First-principles data

Compound; Space group; Method; Cell volume per atom [Å³ per atom]
RbAg3SeBr2; Cmme; r2SCAN; 29.0
SrCu3O4; Pmmm; rev-vdW-DF2; 13.2